Computed values

Task: estimate the LDA result for neutral Pb_Ca in PbCa2I6 (space group P-31m) (supercell size: 27 atoms, reference: pure elements).
Answer: formation enthalpy 3.25 eV

Task: estimate the PET-OMat-S (machine-learned potential) result for neutral V_Ni in Zn2NiIr2FeTa2 (space group P-4m2) (supercell size: 32 atoms, reference: pure elements).
Answer: formation enthalpy 1.45 eV

Q: What does PBEsol give for neutral H_i in Pb3La5S (space group P6_3/mcm) (supercell size: 36 atoms, reference: pure elements)?
A: The formation enthalpy is -0.45 eV.

Task: estimate the HSE06 result for neutral O_i in RhMnCaP2 (space group I-4m2) (supercell size: 25 atoms, reference: pure elements) (remark: doubtful: it includes the strain energy of another functional's geometry).
Answer: formation enthalpy -1.73 eV

Task: estimate the mBEEF result for neutral V_Cu in In4CuMg (space group I4/mcm) (supercell size: 24 atoms, reference: pure elements) (remark: doubtful: it includes the strain energy of another functional's geometry).
Answer: formation enthalpy 0.57 eV

Task: estimate the r2SCAN+D3(BJ)-ATM result for neutral V_Al (site 1 of 2) in AlY3O6 (space group R-3) (supercell size: 40 atoms, reference: pure elements).
Answer: formation enthalpy 13.77 eV

Task: estimate the LDA result for a neutral In vacancy (site 3 of 4) in In4GaBAs6 (space group P1) (36-atom cell, from the pure elements) (remark: doubtful: it includes the strain energy of another functional's geometry).
Answer: formation enthalpy 2.87 eV

Q: What does SevenNet-0 (machine-learned potential) give for neutral Ti_Pt (site 1 of 2) in Pt2TiHfSe8 (space group C2) (supercell size: 36 atoms, reference: pure elements) (remark: doubtful: it includes the strain energy of another functional's geometry)?
A: The formation enthalpy is -2.28 eV.

Q: What does MS0 give for a neutral Pd vacancy in Ca2Pd3Si (space group R-3m) (24-atom cell, from the pure elements) (remark: doubtful: it includes the strain energy of another functional's geometry)?
A: The formation enthalpy is 2.14 eV.

Q: What does PET-OMat-S (machine-learned potential) give for a neutral Sn vacancy in ZnSn2 (space group Fm-3m) (24-atom cell, Sn-rich)?
A: The formation enthalpy is 0.45 eV.

Task: estimate the MS0 result for neutral Y_i in Y3Mg2 (space group P4/mmm) (Y-rich case, periodic cell with 40 atoms) (remark: doubtful: it includes the strain energy of another functional's geometry).
Answer: formation enthalpy 2.73 eV

Task: estimate the SevenNet-l3i5+D3(BJ) (machine-learned potential) result for neutral As_In (site 2 of 3) in Al3In3PAs5 (space group P1) (supercell size: 36 atoms, reference: pure elements).
Answer: formation enthalpy 1.23 eV

Task: estimate the HSE06 result for neutral Ga_i in GaFeCsF6 (space group P312) (supercell size: 27 atoms, reference: pure elements) (remark: doubtful: it includes the strain energy of another functional's geometry).
Answer: formation enthalpy 3.66 eV

Q: What does r²SCAN give for a neutral Tl vacancy (6-fold site) in Fr2Tl3I5 (space group C2/m) (30-atom cell, from the pure elements)?
A: The formation enthalpy is 2.18 eV.

Q: What does SevenNet-0 (machine-learned potential) give for neutral La_i in NbZr2LaO8 (space group I-4) (supercell size: 24 atoms, reference: pure elements)?
A: The formation enthalpy is 2.47 eV.

Task: estimate the PET-MAD-S 1.6 (machine-learned potential) result for neutral Li_Ti in TiCu3LiTe4 (space group P-43m) (supercell size: 36 atoms, reference: pure elements).
Answer: formation enthalpy 1.72 eV

Q: What does HSE06 give for neutral V_N (site 6 of 6) in GaIn2Sc3N6 (space group Amm2) (supercell size: 24 atoms, reference: pure elements) (remark: doubtful: it includes the strain energy of another functional's geometry)?
A: The formation enthalpy is 3.21 eV.

Q: What does PET-OMat-S (machine-learned potential) give for neutral Ca_In in AlInCaS4 (space group Cmcm) (supercell size: 28 atoms, reference: pure elements) (remark: doubtful)?
A: The formation enthalpy is -1.60 eV.

Q: What does HSE06 give for neutral C_i in Al3RhIr2Zr3 (space group P31m) (supercell size: 27 atoms, reference: pure elements) (remark: doubtful: it includes the strain energy of another functional's geometry)?
A: The formation enthalpy is 0.99 eV.

Q: What does r²SCAN give for neutral V_Co (site 2 of 5) in Co5RuWNb (space group Pmm2) (supercell size: 32 atoms, reference: pure elements)?
A: The formation enthalpy is 2.04 eV.

Q: What does rVV10 give for neutral V_Al (next to 8 Al and 6 Cr) in Al4Cr3 (space group I4/mmm) (Cr-rich case, periodic cell with 35 atoms) (remark: doubtful: it includes the strain energy of another functional's geometry)?
A: The formation enthalpy is 2.47 eV.

Task: estimate the r²SCAN result for a neutral B interstitial in Ag3GaTe4 (space group I-42m) (32-atom cell, from the pure elements).
Answer: formation enthalpy 1.37 eV

Task: estimate the optB88-vdW result for neutral V_S (site 1 of 8) in a sheet of Nb2SnPtS8 (supercell size: 36 atoms, reference: pure elements) (remark: doubtful: it includes the strain energy of another functional's geometry).
Answer: formation enthalpy 1.97 eV

Task: estimate the PBEsol result for neutral V_Ga (site 1 of 3) in AlGa5Mg6 (space group Immm) (supercell size: 36 atoms, reference: pure elements).
Answer: formation enthalpy 0.82 eV

Task: estimate the PBEsol result for neutral V_Hf in Zr2Hf2CN3 (space group R-3m) (supercell size: 32 atoms, reference: pure elements) (remark: doubtful).
Answer: formation enthalpy 3.14 eV

Task: estimate the HSE06 result for neutral V_P in NaGeP (space group P6_3mc) (supercell size: 24 atoms, reference: pure elements) (remark: doubtful: it includes the strain energy of another functional's geometry).
Answer: formation enthalpy 1.96 eV

Task: estimate the rVV10 result for neutral Ta_Nb (site 2 of 2) in MoNb2TaS8 (space group Cm) (supercell size: 24 atoms, reference: pure elements).
Answer: formation enthalpy 0.04 eV

Task: estimate the r²SCAN result for neutral O_i in Ta2CaO6 (space group C2/m) (supercell size: 36 atoms, reference: pure elements).
Answer: formation enthalpy 0.89 eV

Task: estimate the MS-PBEl result for a neutral Ba interstitial in Ba2Pt6BSb (space group R-3m) (30-atom cell, from the pure elements) (remark: doubtful: it includes the strain energy of another functional's geometry).
Answer: formation enthalpy 1.42 eV

Q: What does HSE06 give for neutral O_i in Pd8Pt (space group I4/mmm) (Pd-rich case, periodic cell with 27 atoms) (remark: doubtful: it includes the strain energy of another functional's geometry)?
A: The formation enthalpy is 0.73 eV.

Task: estimate the PBEsol result for neutral Vac_Si in VTi2Si2Ge (space group Cmmm) (supercell size: 36 atoms, reference: pure elements).
Answer: formation enthalpy 2.27 eV

Q: What does vdW-DF3-opt1 give for neutral V_O (site 1 of 5) in Zr2O (space group P312) (Zr-rich case, periodic cell with 36 atoms) (remark: doubtful: it includes the strain energy of another functional's geometry)?
A: The formation enthalpy is -0.27 eV.